DFT results

Q: What does optB88-vdW//rev-vdW-DF2 give for the reaction SiH₂I₂* → SiHI₂* + H* on Ru/Si-terminated CsCl-type RuSi(110) with 6.2 CO per nm² preadsorbed (A = 0.97 nm²) (remark: the same calculation in rev-vdW-DF2 missed its lab check on clean surfaces' barriers)?
A: The reverse E_a relative to isolated adsorbed products is 1.06 eV and the E_TS relative to the gas-phase reactant is -0.43 eV.

Q: What does r2SCAN+rVV10//rev-vdW-DF2 give for the reaction HCOOH* → CHOH* + O* on Ru(0001) precovered with 3.1 Me-amd per nm² (1.59 nm² cell, Me-amd: N,N'-dimethylacetamidinate) (remark: the same calculation in rev-vdW-DF2 missed its lab check on clean surfaces' barriers; an adsorbed state may be short-lived)?
A: The reverse E_a relative to isolated adsorbed products is 1.67 eV.

Task: estimate the r2SCAN+rVV10//rev-vdW-DF2 result for the decomposition of surface-bound H₂O to surface-bound OH and H on Mo(110) with 8.9 coadsorbed Cl atoms per nm² (A = 1.12 nm²) (remark: the same calculation in rev-vdW-DF2 missed its lab check on clean surfaces' barriers; the layer rearranges into a higher form than its reference, and a lower one may exist; the barrier may be too high, as the path starts above the reactants' lowest state).
Answer: reverse E_a relative to isolated adsorbed products 1.89 eV